RbH2PO4 (I-42d): theory against experiment

### C66
| source | value | notes |
|---|---|---|
| LDA | 6.1 GPa | calculated |
| lab | 3.58 GPa | tetragonal, single crystal, 293 K |
| lab | 3.5 GPa | tetragonal, single crystal, 298 K |
| lab | 3.56 GPa | single crystal |

### Formation energy
| source | value | notes |
|---|---|---|
| HSE06 | -1.894 eV/atom | calculated |
| vdW-DF2 | -1.818 eV/atom | calculated |
| PBEsol | -1.922 eV/atom | calculated |
| optB88-vdW | -1.917 eV/atom | calculated |
| PBE | -1.824 eV/atom | calculated |
| revPBE | -1.693 eV/atom | calculated |
| PBE0 | -1.899 eV/atom | calculated |
| rVV10 | -1.873 eV/atom | calculated |
| optB86b-vdW | -1.902 eV/atom | calculated |
| MS2 | -1.809 eV/atom | calculated |
| r2SCAN+D3 | -1.979 eV/atom | calculated |
| LDA | -2.148 eV/atom | calculated |
| B3LYP | -1.898 eV/atom | calculated |
| vdW-DF-cx | -1.879 eV/atom | calculated |
| lab | -1562.9 kJ/mol, or -2.0248 eV/atom | formation enthalpy, 298 K |
| lab | -1569.7 kJ/mol, or -2.0336 eV/atom | formation enthalpy, 298 K |

### C44
| source | value | notes |
|---|---|---|
| LDA | 11.9 GPa | calculated |
| lab | 10.2 GPa | tetragonal, single crystal, 293 K |
| lab | 10.6 GPa | single crystal |